C30H32N2O2 (P-1), external pressure of 3 GPa
functional: HSE06+D3(BJ)
remark: doubtful: the cell isn't fully relaxed
theoretical band gap: 1.3 eV